Calculated properties

amorphous Ta2O5-BaO-GeO2 (39.7 mol% BaO and 18.4 mol% GeO2, balance Ta2O5) | r²SCAN+rVV10 (remark: a learned potential made the glass) | density: 6.588 g/cm³ | Young's modulus: 63.8 GPa | mean coordination of the cations: 6.07 | mean bond length: 2.260 Å | formation energy: -2.99 eV/atom
amorphous Sn0.74Zn0.26O1.74 | r²SCAN+rVV10 (remark: a learned potential made the glass) | density: 6.431 g/cm³ | Young's modulus: 127 GPa | mean coordination of the cations: 5.54 | mean bond length: 2.057 Å | formation energy: -1.72 eV/atom
Fe66B27Y7 glass | DFT-r2SCAN (remark: a learned potential made the glass) | density: 6.739 g/cm³ | mean coordination: 11.7 | mean bond length: 2.499 Å | formation energy: -0.0219 eV/atom
amorphous Zr0.62Si0.38O2 | r²SCAN+rVV10 (remark: a learned potential made the glass) | density: 4.275 g/cm³ | Young's modulus: 108 GPa | mean coordination of the cations: 5.44 | mean bond length: 1.994 Å | formation energy: -3.36 eV/atom
amorphous Ga2O3-SiO2-In2O3 (38 mol% Ga2O3 and 17.1 mol% In2O3, balance SiO2) | r²SCAN+rVV10 (remark: a learned potential made the glass) | density: 4.613 g/cm³ | Young's modulus: 93.9 GPa | mean coordination of the cations: 4.61 | mean bond length: 1.900 Å | formation energy: -2.24 eV/atom
amorphous Al0.74Si0.18Ba0.08O0.87N0.45 | r²SCAN+rVV10 (remark: a learned potential made the glass) | density: 3.276 g/cm³ | Young's modulus: 141 GPa | mean coordination of the cations: 4.46 | mean bond length: 1.950 Å | formation energy: -2.48 eV/atom
amorphous Al56Si44 oxynitride with 29% N | r²SCAN+rVV10 (remark: a learned potential made the glass) | density: 2.952 g/cm³ | Young's modulus: 159 GPa | mean coordination of the cations: 4.18 | mean bond length: 1.764 Å | formation energy: -2.48 eV/atom
amorphous SiO2/Al2O3-doped HfO2 (10.6 mol% SiO2 and 6.4 mol% Al2O3) | r²SCAN+rVV10 (remark: a learned potential made the glass) | density: 8.303 g/cm³ | Young's modulus: 152 GPa | mean coordination of the cations: 6.06 | mean bond length: 2.053 Å | formation energy: -3.58 eV/atom
amorphous Ta2O5-doped Al2O3 (20 mol% Ta2O5) | r²SCAN+rVV10 (remark: a learned potential made the glass) | density: 4.612 g/cm³ | Young's modulus: 143 GPa | mean coordination of the cations: 4.88 | mean bond length: 1.853 Å | formation energy: -3.17 eV/atom
amorphous Al2O3-SiO2 (38.9 mol% Al2O3, balance SiO2) | a learned potential | density: 2.541 g/cm³ | number density: 75.70 atoms/nm³ | mean coordination of the cations: 4.183
amorphous ZnO-HfO2-TeO2 (28 mol% ZnO and 14 mol% HfO2, balance TeO2) | r²SCAN+rVV10 (remark: a learned potential made the glass) | density: 5.982 g/cm³ | Young's modulus: 56.8 GPa | mean coordination of the cations: 4.37 | mean bond length: 1.991 Å | formation energy: -1.61 eV/atom
amorphous Al2O3-doped HfO2 (22.7 mol% Al2O3) | r²SCAN+rVV10 (remark: a learned potential made the glass) | density: 7.641 g/cm³ | Young's modulus: 154 GPa | mean coordination of the cations: 5.69 | mean bond length: 2.018 Å | formation energy: -3.56 eV/atom
amorphous Hf0.64Al0.36O1.26N0.38 | r²SCAN+rVV10 (remark: a learned potential made the glass) | density: 7.850 g/cm³ | Young's modulus: 164 GPa | mean coordination of the cations: 5.53 | mean bond length: 2.037 Å | formation energy: -3.06 eV/atom
amorphous Se68.8Te16.1Ge15 | a learned potential | density: 4.336 g/cm³ | number density: 30.41 atoms/nm³ | mean coordination: 2.319
amorphous Ge23.5Sb8Se68.5 | a learned potential | density: 4.179 g/cm³ | number density: 31.10 atoms/nm³ | mean coordination: 2.575
amorphous Ge64Ba21Ti9Bi6 oxide | r²SCAN+rVV10 (remark: a learned potential made the glass) | density: 4.697 g/cm³ | Young's modulus: 54.6 GPa | mean coordination of the cations: 5.13 | mean bond length: 2.143 Å | formation energy: -2.17 eV/atom
Fe49Co36Hf15 glass | DFT-r2SCAN (remark: a learned potential made the glass) | density: 9.684 g/cm³ | mean coordination: 12.6 | mean bond length: 2.640 Å | formation energy: -0.0136 eV/atom
amorphous In0.7Zn0.2Sn0.1O1.45 | r²SCAN+rVV10 (remark: a learned potential made the glass) | density: 6.629 g/cm³ | Young's modulus: 109 GPa | mean coordination of the cations: 5.36 | mean bond length: 2.123 Å | formation energy: -1.73 eV/atom
amorphous TiO2-Ta2O5 (29.9 mol% Ta2O5, balance TiO2) | r²SCAN+rVV10 (remark: a learned potential made the glass) | density: 5.966 g/cm³ | Young's modulus: 107 GPa | mean coordination of the cations: 5.60 | mean bond length: 1.948 Å | formation energy: -3.15 eV/atom
amorphous La59Nb41 oxide | r²SCAN+rVV10 (remark: a learned potential made the glass) | density: 5.630 g/cm³ | Young's modulus: 72.9 GPa | mean coordination of the cations: 6.58 | mean bond length: 2.314 Å | formation energy: -3.43 eV/atom
amorphous Te72Ge22Sb6 | a learned potential | density: 5.455 g/cm³ | number density: 28.53 atoms/nm³ | mean coordination: 2.715
amorphous Ge28Sb27Te39Se6 | r²SCAN+rVV10 (remark: a learned potential made the glass) | density: 5.656 g/cm³ | Young's modulus: 26.9 GPa | mean coordination: 2.94 | mean bond length: 2.750 Å | formation energy: 0.0433 eV/atom
amorphous In64Si21W15 oxide | r²SCAN+rVV10 (remark: a learned potential made the glass) | density: 6.158 g/cm³ | Young's modulus: 90.7 GPa | mean coordination of the cations: 5.27 | mean bond length: 2.028 Å | formation energy: -2.15 eV/atom
amorphous Si0.93Mg0.07O0.96N0.64 | r²SCAN+rVV10 (remark: a learned potential made the glass) | density: 2.645 g/cm³ | Young's modulus: 130 GPa | mean coordination of the cations: 4.01 | mean bond length: 1.711 Å | formation energy: -2.10 eV/atom
amorphous Co89B6Y5 | DFT-r2SCAN (remark: a learned potential made the glass) | density: 8.323 g/cm³ | mean coordination: 12.3 | mean bond length: 2.523 Å | formation energy: 0.0671 eV/atom
amorphous Ga2O3-GeO2 (34.7 mol% GeO2, balance Ga2O3) | r²SCAN+rVV10 (remark: a learned potential made the glass) | density: 4.997 g/cm³ | Young's modulus: 96.4 GPa | mean coordination of the cations: 4.61 | mean bond length: 1.872 Å | formation energy: -1.92 eV/atom
amorphous In2O3-Ga2O3-ZnO-Al2O3 (19.8 mol% ZnO, 12.6 mol% Ga2O3 and 7.2 mol% Al2O3, balance In2O3) | r²SCAN+rVV10 (remark: a learned potential made the glass) | density: 6.336 g/cm³ | Young's modulus: 112 GPa | mean coordination of the cations: 5.23 | mean bond length: 2.089 Å | formation energy: -1.90 eV/atom
amorphous Hf0.5Y0.5O0.97N0.52 | r²SCAN+rVV10 (remark: a learned potential made the glass) | density: 7.451 g/cm³ | Young's modulus: 129 GPa | mean coordination of the cations: 5.88 | mean bond length: 2.227 Å | formation energy: -3.02 eV/atom
amorphous As40Te31Se29 | r²SCAN+rVV10 (remark: a learned potential made the glass) | density: 4.986 g/cm³ | Young's modulus: 17.5 GPa | mean coordination: 2.41 | mean bond length: 2.545 Å | formation energy: 0.0434 eV/atom
amorphous Sn0.49Ga0.4In0.11O1.745 | r²SCAN+rVV10 (remark: a learned potential made the glass) | density: 6.179 g/cm³ | Young's modulus: 125 GPa | mean coordination of the cations: 5.40 | mean bond length: 2.022 Å | formation energy: -1.85 eV/atom
amorphous Si25Ge11Te64 | r²SCAN+rVV10 (remark: a learned potential made the glass) | density: 4.607 g/cm³ | Young's modulus: 18.8 GPa | mean coordination: 2.74 | mean bond length: 2.569 Å | formation energy: 0.0275 eV/atom
amorphous Fe63B27Co5Si5 | DFT-r2SCAN (remark: a learned potential made the glass) | density: 7.082 g/cm³ | mean coordination: 12.0 | mean bond length: 2.419 Å | formation energy: -0.0463 eV/atom